Computed values

crystal; space group; system; method; remark; result
Sb₆SSe₃Te₅; P1, no. 1; neutral Te interstitial, 30-site supercell, all Δμ = 0 relative to the elemental phases; LDA; doubtful: it includes the strain energy of another functional's geometry; E_f 1.2 eV
Pt8Sb; I4/mmm; (110) surface, 11.9 Å film; r2SCAN+SOC; -; WF 5.5 eV
Hf3ZrC2; R-3m; Sc substituting for Hf, 1 in 12; r2SCAN; -; "cell parameter a 6.600 Å; cell length c 15.87 Å; avg. dopant–NN distance (3 neighbors) 2.301 Å; per-atom volume change ΔV/V_0 0.389 %"
V4MnAl; P4/mmm; Ti substituting for V (next to 4 Al, 1 Mn and 9 V), 1 in 16; PBEsol; -; mean density of states in a window of roughly ±0.4 eV centred on E_F 1.049 states/eV per atom